When a neutral Rh vacancy in a sheet of RhGaSe3 (20-atom cell) is calculated with LDA (remark: doubtful: the cell, or its vacuum, may be too small for this result), the total spin moment per cell is 0.095 μ_B and the largest single-site spin moment (m<sub>max</sub>) is 0.022 μ_B.